crystal  symmetry  case  theory  result
intermetallic CoPd2Au2  I4/mmm, tetragonal  double counting: fixed, bands: pbesol, kelvin: 600  PBEsol+DMFT at 600 K with a fixed double counting, paramagnetic  paramagnet's gap by DMFT 0.0 eV; paramagnet's largest lasting local moment along one axis by DMFT 1.89 μB; largest instantaneous local moment along one axis by DMFT 2.00 μB
Ca3Lu2CrFe4C10  Amm2, orthorhombic  double counting: fixed, bands: r2scan, kelvin: 600  r2SCAN+DMFT at 600 K with a fixed double counting, paramagnetic  paramagnet's gap by DMFT 0.0 eV; mass enhancement by DMFT 1.50; paramagnet's largest lasting local moment along one axis by DMFT 0.50 μB; largest instantaneous local moment along one axis by DMFT 1.96 μB